Formula & Space group & System & measured & Theory & Result \\
\hline
BiSb$_3$Te$_6$ & Imm2, no. 44 & - & - & r²SCAN & a 4.418 Å; b-axis lattice constant 6.371 Å; c-axis lattice parameter 23.07 Å; crystallographic density D$_x$ 6.852 g/cm^3; mean nearest-neighbour (NN) spacing 3.083 Å; minimum interatomic distance 3.004 Å \\
β-Cu$_3$Ti & - & - & - & r²SCAN & a 4.276 Å; b-axis lattice constant 5.391 Å; c-axis lattice parameter 4.390 Å; crystallographic density D$_x$ 7.829 g/cm^3; mean nearest-neighbour (NN) spacing 2.520 Å; average distance from Ti to its 12 nearest neighbors 2.623 Å \\
SnCs$_2$Cl$_3$Br & I4mm, no. 107 & - & - & r²SCAN & a 5.553 Å; c-axis lattice parameter 17.78 Å \\
Zr$_2$Sr$_2$Sb$_2$OF$_2$ & I4/mmm, no. 139 & - & - & r²SCAN & a 4.350 Å; c-axis lattice parameter 20.49 Å; crystallographic density D$_x$ 5.612 g/cm^3; mean nearest-neighbour (NN) spacing 2.518 Å; minimum interatomic distance 2.175 Å \\
Ag$_3$ZrSc$_4$ & P4/mmm, no. 123 & gold substituting for silver (14-fold site), 1/12 substitution & - & r²SCAN & a 3.315 Å; c-axis lattice parameter 15.19 Å; mean dopant-site bond length (CN = 14) 3.140 Å; relative variation of the volume per atom -0.181 % \\
Pt$_2$La$_2$Ge$_3$ & P2$_1$/m, no. 11 & yttrium substituting for lanthanum (9-fold site), 1/8 substitution & - & r²SCAN & a 4.396 Å; b-axis lattice constant 7.101 Å; c-axis lattice parameter 9.619 Å; mean dopant-site bond length (CN = 9) 3.209 Å; relative variation of the volume per atom -0.929 % \\
SnGe$_3$Si$_3$ & R3m, no. 160 & - & - & PBEsol & a 4.022 Å; c-axis lattice parameter 69.05 Å \\
ordered MgHf$_{0.5}$Zr$_{0.5}$Rh$_2$ & P4/mmm, no. 123 & yttrium substituting for hafnium, 1/4 substitution & - & r²SCAN & a 4.506 Å; c-axis lattice parameter 6.371 Å; mean dopant-site bond length (CN = 8) 2.825 Å; relative variation of the volume per atom 1.166 % \\
CdSb$_2$ & P-3m1, no. 164 & - & - & r²SCAN & a 4.200 Å; c-axis lattice parameter 5.545 Å; crystallographic density D$_x$ 6.977 g/cm^3; mean nearest-neighbour (NN) spacing 3.022 Å; minimum interatomic distance 2.994 Å \\
scandium sesquitelluride (Sc$_2$Te$_3$) & R-3, no. 148 & - & Sc2Te3 (hexagonal): density 5.29 g/cm³ (298 K) & r²SCAN & a 7.196 Å; c-axis lattice parameter 20.52 Å; crystallographic density D$_x$ 5.118 g/cm^3; mean nearest-neighbour (NN) spacing 2.914 Å; average distance from Sc to its 6 nearest neighbors 2.934 Å \\
ordered In$_{0.5}$Ga$_{0.5}$S$_{0.25}$Se$_{0.75}$ & P3m1, no. 156 & - & - & r2SCAN+D3(BJ) & a 3.846 Å; c-axis lattice parameter 16.46 Å \\
Pd$_2$LaBaSb$_2$ & P-3m1, no. 164 & bismuth substituting for antimony, 1/8 substitution & - & r²SCAN & a 4.623 Å; c-axis lattice parameter 9.105 Å; mean dopant-site bond length (CN = 3) 2.740 Å; relative variation of the volume per atom 0.648 % \\
ordered Cd$_{0.75}$Hg$_{0.25}$Se & Pmn2$_1$, no. 31 & bismuth substituting for selenium (site 1 of 3), 1/16 substitution & - & r²SCAN & a 8.647 Å; b-axis lattice constant 7.609 Å; c-axis lattice parameter 7.173 Å; mean dopant-site bond length (CN = 4) 2.832 Å; relative variation of the volume per atom 1.566 % \\
Zn$_2$MgSrGe$_2$ & - & (11-20) surface slab, thickness t ≈ 9 Å (ordered-cell indices) & - & PBEsol & a 7.422 Å; b-axis lattice constant 7.612 Å; mean nearest-neighbour (NN) spacing 2.656 Å; geometric thickness (center to center of the outermost atoms) 6.690 Å \\
NiRh$_7$ & Fm-3m, no. 225 & - & - & PBEsol & a 7.506 Å \\
Mg2InBi & Pmmn & - & - & r²SCAN & a 5.367 Å; b-axis lattice constant 7.028 Å; c-axis lattice parameter 5.325 Å; crystallographic density D$_x$ 6.158 g/cm^3; mean nearest-neighbour (NN) spacing 3.151 Å; minimum interatomic distance 3.134 Å \\